Calculated properties

compound	symmetry	method	remark	static k value	lab value
Cs2RbI3	Immm	GGA-PBEsol	-	5.6	-
GaAl4Sb5	I-4m2	GGA-PBEsol	doubtful	14.6	-
LaGaAl2O6	P-1	GGA-PBEsol	-	11.4	-
trigonal ScPbIO₆	P312	GGA-PBEsol	-	18.3	-
trigonal AlGeO₃	P3̄1m	GGA-PBEsol	-	8.5	-
tetragonal Ac₄O₄Br₃Cl	I4mm	GGA-PBEsol	-	13.8	-
orthorhombic Mg₇ZnSeTe₇	Pmm2	GGA-PBEsol	-	8.4	-
trigonal ScGa₂F₉	P3̄m1	GGA-PBEsol	-	6.8	-
rock-salt magnesium selenide	-	GGA-PBEsol	-	17.2	-
monoclinic lithium triniobate	P2₁/c	GGA-PBEsol	-	35.6	static permittivity = 34
Cs3KAg2SbAs	Pm	GGA-PBEsol	doubtful	12.5	-
Ca2GeO4	Fddd	GGA-PBEsol	-	9.4	-
rhombohedral Mg₃HgTe₃Se	R3m	GGA-PBEsol	doubtful	10.9	-
tetragonal Rb₂SnBr₂Cl₄	I4/mmm	r2SCAN meta-GGA	-	7.2	-
AlIn2Si3C3N3	P31m	GGA-PBEsol	-	10.9	-
Sn3TeO4Br2	Amm2	GGA-PBEsol	-	62.1	-